ordered K0.5Na0.5Mg0.25Zn0.75P (Fmm2) by PBEsol → lowest optical phonon frequency at Γ (imaginary shown as negative) 95.97 cm-1
In4Bi (P-3m1) by r2SCAN → V/N 27.8 Å3/atom
SrCu3O4 (Cmmm) by PBEsol+DMFT → largest paramagnetic-state d-shell local moment at long times 0.470 μ_B, maximum equal-time d-shell moment 0.910 μ_B, mass enhancement m*/m 3.398
TiNbRu3Al (Amm2) by HSE06 → V/N 14.4 Å3/atom
Hg2MnZnS2Se2 (Cm) by PET-OMat-S (machine-learned potential) (remark: not the ground state) → incompressibility 50 GPa
ordered Cd0.5Mg0.5S0.25Se0.75 (Amm2) by HSE06 → lowest optical phonon frequency at Γ (imaginary shown as negative) 39.12 cm-1
SrRuIrSe6 (P312) by PET-OMat-S (machine-learned potential) → V/N 23.9 Å3/atom
Bi2S3 (R-3m) by rVV10 → lowest optical phonon frequency at Γ (imaginary shown as negative) 40.96 cm-1, average lattice thermal conductivity at 300 K 2.532 W/(m·K), 300 K lattice thermal conductivity (LTC) transverse to the c axis 3.212 W/(m·K), phonon thermal conductivity along the c-axis at 300 K 1.172 W/(m·K), mean phonon thermal conductivity κ_ph at 300 K, excluding phonon-isotope scattering 2.534 W/(m·K) [experiment: Bi2S3 (Pnma): thermal conductivity = 0.021 W/(cm K), thermal conductivity = 0.92 W/(m K) (polycrystal, 323 K, undoped, spark plasma sintered, total)]